Calculated properties

Crystal; Space group; Functional; Result
KLaSn2O6; Imm2; HSE06; theoretical minimum direct band gap 3.558 eV
LaAuCdGe2; I-4m2; MACE-MPA-0 (machine-learned potential); formation energy -0.5 eV per atom